Simulation summary

According to PBEsol, monoclinic Ca$_2$Cu$_4$Se$_3$S [Cm, No. 8] (remark: doubtful) has a static relative permittivity of 15.
At the r2SCAN level, rhombohedral SrThCl$_6$ [R-3, No. 148] (+2.25% shear, axes [11-20] and [0001]) shows a static relative permittivity of 7.
At the PBEsol level, trigonal PbSi$_5$C$_6$ [P31m, No. 157] shows a static relative permittivity of 13.
According to r2SCAN+D3(BJ)-ATM, hexagonal La$_2$LuScO$_6$ [P-6m2, No. 187] has a static relative permittivity of 16.
At the r2SCAN level, ZnGa2Te4 [P-42m] (on the lattice of ZnAl2Te4) (remark: doubtful) shows a static relative permittivity of 12.
At the r2SCAN level, cubic Cs$_2$LiAlCl$_6$ [Fm-3m, No. 225] (external pressure of 0.5 GPa) shows a static relative permittivity of 18.
At the PBEsol level, trigonal Sr$_3$Ti$_2$SnO$_9$ [P-3m1, No. 164] (-1.2% [11-20] uniaxial strain) shows a static relative permittivity of 119.
According to r2SCAN, rhombohedral ZrSi$_5$C$_6$ [R3, No. 146] (using the TiSi$_5$C$_6$ cell parameters) has a static relative permittivity of 14.
At the PBEsol level, rhombohedral Li$_4$SSe [R-3m, No. 166] shows a static relative permittivity of 8.
According to PBEsol, rhombohedral Sc$_2$AlGaN$_4$ [R3m, No. 160] has a static relative permittivity of 44.
According to r2SCAN+D4, CsLiTeO4 [F-43m] has a static relative permittivity of 8.
At the r2SCAN+D3(BJ)-ATM level, AlRhF6 [R-3] shows a static relative permittivity of 5.
According to r2SCAN, cubic Cs$_2$NaAlF$_6$ [Fm-3m, No. 225] has a static relative permittivity of 7.
At the PBEsol level, tetragonal In$_3$Al$_2$P$_5$ [I-4m2, No. 119] (biaxially strained by +2% in the (001) plane) (remark: doubtful) shows a static relative permittivity of 13.
According to N12, cubic Rb$_6$OTe$_2$ [Fm-3m, No. 225] (remark: doubtful) has a static relative permittivity of 11.
At the PBEsol level, monoclinic AgCd$_2$GaSeS$_3$ [Cm, No. 8] (remark: doubtful) shows a static relative permittivity of 11.